DFT results

According to DFT (r2SCAN), BeHF (space group I2$_1$2$_1$2$_1$) has a static dielectric constant of 4.

At the DFT (r2SCAN) level, ordered K$_{0.75}$Na$_{0.25}$Cl (space group Cmmm) shows a static dielectric constant of 6.

According to DFT-PBEsol, Cs$_3$PS$_3$ (space group R3m) (+0.75% uniaxial strain parallel to [1$\bar{1}$00]) has a static dielectric constant of 10.

According to DFT (r2SCAN), Sn$_2$TiSr$_2$BaO$_9$ (space group P3m1) has a static dielectric constant of 39.

According to DFT-PBEsol, LiRhS2 (space group P-3m1) (+3% shear strain between [0001] and [1-100]) (remark: doubtful) has a static dielectric constant of 19.

At the DFT-PBEsol level, LaAcCs$_2$Se$_4$ (space group P2/m) shows a static dielectric constant of 13.

At the DFT-PBEsol level, CaBa$_2$Se$_3$ (space group P$\bar{3}$m1) shows a static dielectric constant of 13.

At the DFT (r2SCAN) level, CaK$_2$IBr$_3$ (space group Cm) (+3% uniaxial strain parallel to [010]) shows a static dielectric constant of 7.

At the DFT (r2SCAN) level, SrZnF4 (space group I41/a) shows a static dielectric constant of 10.

According to DFT (r2SCAN), YSc5WO12 (space group P1) (-1% biaxial strain in the (001) plane) has a static dielectric constant of 27.

At the DFT (r2SCAN) level, MgK$_2$GeSe$_4$ (space group I$\bar{4}$2m) (+2.4% equibiaxial strain in (110)) shows a static dielectric constant of 8.

In the lab, unstrained TiO2 (rutile, P42/mnm) shows a static permittivity of 173 (single crystal, along the principal crystal axis). According to DFT-PBEsol, TiO2-II (space group Pbcn) (-1.5% biaxial strain in the (001) plane) has a static dielectric constant of 66.